- NiRu3Zr2Si2Ge [Amm2]: LAK (remark: doubtful: it includes the strain energy of another functional's geometry) energy of mixing from Zr2Ru3NiSi3 and Zr2Ru3NiGe3 in the Amm2 structure 23.75 meV/atom
- NiRu3Zr2SiGe2 [Pm]: PBEsol (remark: doubtful: the cell and its end members may not have kept one structure) energy of mixing from Zr2Ru3NiSi3 and Zr2Ru3NiGe3 in the Amm2 structure 6.855 meV/atom